First-principles data

Crystal; Symmetry; Case; Method; Remark; ΔH_f [eV per atom]
trigonal Cd2 S1 Se2 Te1 Zn2; P3m1, #156; superlattice with 2/2 periodicity; GGA-PBEsol; -; -0.54
rhombohedral Ag1 F4 Y1; R3̄m, #166; -; GGA-PBEsol; -; -3.02
tetragonal Li2 Nb2 O7 Sr1; I4/mmm, #139; -; MS2; doubtful: it includes the strain energy of another functional's geometry; -2.74
tetragonal Ge2 Si1 Ti1; P4̄m2, #115; -; GGA-PBE; -; 0.35
Sc2InGaAl2N6; P4mm; 2 + 2 superlattice; GGA-PBE; doubtful: it includes the strain energy of another functional's geometry; -0.86
trigonal Pb1 S1 Se1 Sn1; P3m1, #156; superlattice with 4/4 periodicity; vdW-DF-cx; doubtful: it includes the strain energy of another functional's geometry; -0.55
hexagonal Bi1 Pd1 Pt1 Sn1; P6̄m2, #187; superlattice with 2/2 periodicity; GGA-PBE; -; -0.39
hexagonal Fe2 Sb1 Se1; P6̄m2, #187; -; MACE-MPA-0 (machine-learned potential); -; 0.03
hexagonal Eu1 Ge2; P6/mmm, #191; -; r2SCAN meta-GGA; doubtful: it includes the strain energy of another functional's geometry; -0.54
LaYNi2C4; Pmm2; 2 + 2 superlattice; r²SCAN+rVV10; -; -0.42
monoclinic Pd1 Pt1 Si2; P2₁/m, #11; superlattice with 3/3 periodicity; GGA-PBEsol; -; -0.68
monoclinic Ag2 Au2 Pt1; P2/m, #10; superlattice with 1/1 periodicity; GGA-PBEsol; -; -0.04
orthorhombic Ge1 Pt2 Si1; Pmn2₁, #31; -; SCAN; doubtful: it includes the strain energy of another functional's geometry; -0.69
rhombohedral Sc1 Se2 Tl1; R3̄m, #166; -; PET-OMat-S (machine-learned potential); -; -1.26
trigonal Cd1 Te2 Zn1; P3m1, #156; -; GGA-PBEsol; -; -0.37
CeLaTa2Se2; P4mm; -; MS2; -; -0.61
tetragonal As1 P1 Ta1; P4/mmm, #123; superlattice with 1/1 periodicity; GGA-PBE; -; -0.34
orthorhombic N4 Nb3 Ta1; Pmm2, #25; -; MACE-MPA-0 (machine-learned potential); -; -1.10
orthorhombic As1 P1 Ta2; Imm2, #44; -; MACE-MPA-0 (machine-learned potential); -; -0.68
monoclinic Hf2 S2 Se1 Te1; Cm, #8; superlattice with 1/1 periodicity; r²SCAN+D3(BJ); -; -1.57
trigonal N4 Nb2 S1 Se1 Y2; P3m1, #156; superlattice with 2/2 periodicity; GGA-PBE; doubtful: it includes the strain energy of another functional's geometry; -1.33
orthorhombic Al2 Ba1 Ga2; Cmm2, #35; superlattice with 2/2 periodicity; PET-OMAD-S (machine-learned potential); -; -0.35
Bi2 Te3; -; 2D slab; rev-vdW-DF2; doubtful: it includes the strain energy of another functional's geometry; -0.17
tetragonal As2 Mg3 P2 Sb2; P4̄2m, #111; superlattice with 2/2 periodicity; r2SCAN meta-GGA; -; -0.18